DFT results

orthorhombic chromium diantimonide in Fdd2 (under biaxial strain of -1.5% in the (010) plane) was studied in r2SCAN meta-GGA, where its density of states within about 0.4 eV of the Fermi level equals 0.249 states/eV per atom and its largest spin moment on one atom equals 3.057 μB. In experiments on unstrained CrSb2 (phase not stated), the ordered moment is 1.94 μB (for Cr, 4 K, neutron diffraction). Within GGA-PBE, HfMo2N3 in P-3m1 is found to have a density of states within about 0.4 eV of the Fermi level of 0.380 states/eV per atom and an energy relative to the P-6m2 order of -14.85 meV/atom. Nb4Al3C6 in P63/mmc was studied in revTPSS, where its density of states within about 0.4 eV of the Fermi level equals 0.221 states/eV per atom. trigonal ordered ReVS₃.₅Te₀.₅ in P3m1 was studied in PBE+D3(BJ), where its density of states within about 0.4 eV of the Fermi level equals 0.656 states/eV per atom, its spin polarisation near the Fermi level equals -3.24 % and its largest spin moment on one atom equals 0.596 μB. trigonal PbSiCSn in P3m1 (1.5 GPa) was studied in GGA-PBE, where its density of states within about 0.4 eV of the Fermi level equals 0.339 states/eV per atom. Within r2SCAN meta-GGA, Hf5NbN6 in P-3m1 is found to have a density of states within about 0.4 eV of the Fermi level of 0.305 states/eV per atom. Within r2SCAN+rVV10, trigonal Mo₃ReS₄Se₄ in P3m1 is found to have a density of states within about 0.4 eV of the Fermi level of 0.260 states/eV per atom. Within GGA-PBEsol, monoclinic ordered Zr₀.₂₅Ti₀.₇₅MoSi₂ in C2 ([100] axis strained uniaxially by -2.25%) is found to have a density of states within about 0.4 eV of the Fermi level of 0.611 states/eV per atom, an energy relative to the unstrained cell of 2.233 meV/atom and a uniaxial stress, positive in tension of -1.565 GPa. Within vdW-DF-cx, TaW2SnSe3S5 in P3m1 (remark: doubtful: the result may owe much to the strain of another method's geometry) is found to have a density of states within about 0.4 eV of the Fermi level of 0.323 states/eV per atom. Within DFT-LDA, cubic magnesium nickel sulfide MgNiS₂ in Fd3̄m is found to have a density of states within about 0.4 eV of the Fermi level of 0.719 states/eV per atom, a spin polarisation near the Fermi level of 2.02 % and a largest spin moment on one atom of 0.499 μB. trigonal InAl₅N₃As₃ in P3m1 (8 GPa) was studied in DFT-LDA, where its density of states within about 0.4 eV of the Fermi level equals 0.258 states/eV per atom. cubic vanadium cobalt germanide V₄Co₇Ge₆ in Im3̄m (in the Ti₄Co₇Ge₆ lattice) was studied in r2SCAN meta-GGA, where its density of states within about 0.4 eV of the Fermi level equals 0.639 states/eV per atom, its spin polarisation near the Fermi level equals 24.96 % and its largest spin moment on one atom equals 1.445 μB. NbW3Si8 in Cmmm (+2% uniaxial strain along [010]) was studied in DFT-LDA, where its density of states within about 0.4 eV of the Fermi level equals 0.246 states/eV per atom. Within vdW-DF-cx, monoclinic molybdenum carbide Mo₆C₅ in C2/m ([100] axis strained uniaxially by +3%) is found to have a density of states within about 0.4 eV of the Fermi level of 0.595 states/eV per atom. trigonal Ge₅C₇ in P3m1 was studied in DFT-LDA, where its density of states within about 0.4 eV of the Fermi level equals 0.147 states/eV per atom. orthorhombic aluminium antimonide in Pmmn was studied in GGA-PBE, where its density of states within about 0.4 eV of the Fermi level equals 0.479 states/eV per atom. hP12-WB2 in P63/mmc (-1.6% biaxial strain in the (10-10) plane) was studied in GGA-PBEsol, where its density of states within about 0.4 eV of the Fermi level equals 0.258 states/eV per atom. TiNb3Co8 in P-4m2 (-1.5% biaxial strain in the (001) plane, other dimensions held) was studied in GGA-PBE, where its density of states within about 0.4 eV of the Fermi level equals 1.486 states/eV per atom, its spin polarisation near the Fermi level equals -8.59 %, its largest spin moment on one atom equals 0.355 μB, its energy relative to the unstrained cell equals 9.437 meV/atom and its mean in-plane stress, positive in tension equals -8.224 GPa. monoclinic TaNb₅As₃P₃ in Cm was studied in RPBE, where its density of states within about 0.4 eV of the Fermi level equals 0.281 states/eV per atom. monoclinic ordered ZrSnS₀.₅Se₃.₅ in Cm (under biaxial strain of -4.5% in the (100) plane) was studied in PBE+D3(BJ), where its density of states within about 0.4 eV of the Fermi level equals 0.209 states/eV per atom, its energy relative to the unstrained cell equals 34.87 meV/atom and its mean in-plane stress, positive in tension equals -5.461 GPa. hexagonal ordered W₀.₃₇₅Mo₀.₆₂₅N in P6̄m2 (under biaxial strain of -2.25% in the (0001) plane) was studied in GGA-PBEsol, where its density of states within about 0.4 eV of the Fermi level equals 0.387 states/eV per atom, its energy relative to the unstrained cell equals 26.06 meV/atom and its mean in-plane stress, positive in tension equals -19.06 GPa. hexagonal sodium lithium telluride Na₅LiTe₆ in P6̄2m was studied in r2SCAN meta-GGA, where its density of states within about 0.4 eV of the Fermi level equals 0.345 states/eV per atom. Within GGA-PBEsol, monoclinic nickel germanide Ni₅Ge₃ in C2/c (15 GPa) is found to have a density of states within about 0.4 eV of the Fermi level of 0.494 states/eV per atom. Within optB88-vdW, trigonal ordered SnReS₃.₅Se₀.₅ in P3m1 is found to have a density of states within about 0.4 eV of the Fermi level of 0.352 states/eV per atom.